Compound; Space group; System; Method; Remark; v_L (polycrystal) [km/s]; v_t (polycrystal) [km/s]; Debye characteristic temperature from elastic data [K]; experiment
InGa2Al2As5; Cm; -; PBEsol; -; 4.957; 2.807; 323.3; -
Mg3Rb2CsH9; R3m; -; PBEsol; -; 4.300; 2.649; 351.1; -
AlLu3; Pm-3m; -; PET-OMAD-S (machine-learned potential); -; 3.621; 2.109; 241.6; -
HfMoV4; F-43m; -; PET-OMat-S (machine-learned potential); -; 4.917; 2.026; 275.2; -
AuNi4; C2/m; -; PBEsol; doubtful: it relaxed to a cell whose proportions differ from the given one's by over 8%; 5.071; 2.507; 365.7; -
Al2BiScO6; R3; -; PBEsol; -; 6.779; 3.858; 585.3; -
MoW5Pt2; C2/m; -; PBEsol; -; 4.949; 2.485; 332.9; -
ZnGa2SeSTe2; P1; -; PBEsol; -; 3.656; 2.116; 236.7; -
Sc6SnSi2Te3; C2/m; -; PBEsol; doubtful: it relaxed to a cell whose proportions differ from the given one's by over 8%; 4.895; 2.710; 316.1; -
Cd2ZnBeS2Se2; Pm; -; PBEsol; -; 4.450; 2.223; 265.6; -
Ag3Pt2Y; Imm2; -; PBEsol; -; 4.190; 2.103; 267.9; -
Al4Au4Zr3Hf; Imm2; -; PBEsol; doubtful: it relaxed to a cell whose proportions differ from the given one's by over 8%; 4.089; 2.062; 262.6; -
LaAcCs2Se2S2; P2/m; -; PBEsol; -; 3.449; 1.937; 197.1; -
NbHfCo4Si4; Cmmm; -; PBEsol; doubtful: it relaxed to a cell whose proportions differ from the given one's by over 8%; 6.773; 3.814; 541.1; -
Pd2P; Fm-3m; -; PET-OMAD-S (machine-learned potential); -; 5.083; 2.047; 279.9; -
Au6Pd2Sc3Hf; I4mm; -; PBEsol; -; 4.082; 2.049; 263.5; -
SnZn2AgSr; Imm2; -; PBEsol; -; 3.661; 1.882; 224.0; -
Cu4Ca2SeS3; Cm; -; PBEsol; -; 5.066; 2.565; 332.3; -
GaAl2Co3; P-3m1; -; PBEsol; -; 6.802; 3.817; 563.5; -
B2 FeSi; -; at 3 GPa; PET-OMAD-S (machine-learned potential); -; 7.890; 4.367; 670.6; FeSi (B20, P213) at ambient pressure: Debye temperature = 680 K (from elastic constants)
GaHf2C; R-3m; -; PBEsol; -; 4.909; 2.910; 382.1; -
Al3InSi2S2; C2; -; PBEsol; -; 5.998; 3.205; 376.4; -
Cd3SeSTe; C222_1; -; PBEsol; -; 3.577; 1.660; 181.7; -
SnSr2; Fm-3m; -; PET-OMAD-S (machine-learned potential); -; 3.218; 1.602; 154.9; -